- Ga dangling bond (backed by three N) with added NH2 near the interface of Al2O3 on Al0.25Ga0.75N(0001), d = 0.8 Å into Al₀.₂₅Ga₀.₇₅N, interface 1: Ga-polar Al₀.₂₅Ga₀.₇₅N(0001)/Al₂O₃: r²SCAN (remark: one site in one model; shallow levels aren't counted; a lower structure may be missing; the passivant also bonds to other atoms; its depth differs with its charge) stable charge with the Fermi level at the VBM of Al0.25Ga0.75N 1 e, stable charge with the Fermi level at the CBM of Al0.25Ga0.75N 0.00 e
- an N vacancy with added 2 F near the interface of Si3N4 on the polar faces of Al0.25Ga0.75N, 1.4 Å into the Al0.25Ga0.75N from interface 1, the metal face, (0001), of Al0.25Ga0.75N against Si3N4: TASK (remark: one site in one model; shallow levels aren't counted) stable charge with the Fermi level at the VBM of Al0.25Ga0.75N 1 e, stable charge with the Fermi level at the CBM of Al0.25Ga0.75N -1 e
- interstitial H near SiO₂ on polar Al₀.₂₅Ga₀.₇₅N faces, z = 3.6 Å into the a-SiO₂ from interface 2, Al₀.₂₅Ga₀.₇₅N N face (0001̄) against amorphous SiO₂, coordination 1 O (q = +1) and 1 Ga (q = -1): TASK (remark: one site in one model; shallow levels aren't counted; includes a wider rearrangement of the stack) stable charge with the Fermi level at the VBM of Al0.25Ga0.75N 1 e, stable charge with the Fermi level at the CBM of Al0.25Ga0.75N -1 e